Simulation summary

rev-vdW-DF2 gives Si₃H₈* → SiH₃SiH₂SiH₂* + H* on the Si-terminated NiSi₂(111) surface with 7.8 CO/nm² preadsorbed (periodic surface cell of 1.15 square nanometres) (remark: this method missed its lab check on clean surfaces' barriers; the layer has a lower arrangement that the search missed; the surface itself rearranges; counts from the reactant's rearranged layer; the top may be too high, as its layer is in a higher form than the reactant's; the layer is metastable; it binds differently on the clean surface) a transition-state destabilisation relative to the clean surface, both energies referenced to the gas (positive = less stable) of -0.07 eV.
r²SCAN+rVV10//rev-vdW-DF2 gives the reaction Al(N(CH3)2)2(dmap)* → Al(N(CH3)2)2* + dmap* on Al/Cu-terminated η2-CuAl(001) (axes b < c < a) (dmap: 1-dimethylamino-2-propoxide) (remark: this method puts whole depositions too far uphill) a ΔrE for separately adsorbed species of 0.31 eV.
ωB97M-V//ωB97X-D3(BJ) gives the entrance-channel complex of the gas-phase YCl₃ + SiCl₃ → YCl₂ + SiCl₄ abstraction (doublet state) (remark: not checked against measurements) an enthalpy change from the free reactants at 298 K of -71.1 kJ mol⁻¹.
r2SCAN meta-GGA gives an In atom (bonded to 6 O; 3.97 Å from the defect) at an O vacancy with one H 2.4 Å away (charge -1; as H on metal; the missing O was bonded to 1 In, 1 Ga and 2 Zn; the metals nearest to the vacant site are Zn at 1.5 Å, Zn at 1.6 Å, In at 2.0 Å, Ga at 3.0 Å and Ga at 3.6 Å) in a-InGaZnO (In:Ga:Zn = 1:1:2) (remark: such values missed their lab check, which had only other elements; a learned potential made the glass; it may ionize in a larger cell; metals trap two of the electrons, and in HSE06 such forms are almost never as stable as charge +1; includes a lasting rearrangement of the glass) an indium-115 quadrupolar coupling C_Q of -250 MHz and a quadrupole asymmetry parameter η of 0.25.